Calculated properties

compound  symmetry  system  functional  remark  result
SnCrO2F2  C2/c  -  PBE+U  -  formation energy from the elements -2.35 eV atom⁻¹
Zr4CP4  I4/mmm  +0.75% biaxial strain in the (001) plane  SevenNet-0 (machine-learned potential)  -  energy relative to the unstrained structure 0.423 meV/atom; average in-plane stress (tensile positive) 0.096 GPa
NiB  Pnma, no. 62  -  PBE  -  electronic DOS in a window of about ±0.2 eV centered on the Fermi energy 0.395 states/eV per atom
InAlAsSb  P3m1, no. 156  -  PBE  doubtful: so small a gap may close between the k-points  theoretical band gap Eg 0.03 eV